Crystal  Symmetry  Functional  Result
Ruddlesden-Popper SrLa2Al2O7  -  a search for surface states (r²SCAN)  computed surface electronic gap from a semilocal exchange-correlation functional 3.31 eV
(001) Sc4Te5 surface  C2/m  r²SCAN  work function φ 4.20 eV
Al2MoO6  P42/mnm  r²SCAN+U  total magnetic moment per atom 0.00 μB/atom
(103) La3Bi2Te surface  Immm  r²SCAN+rVV10  E_surf 0.64 J/m^2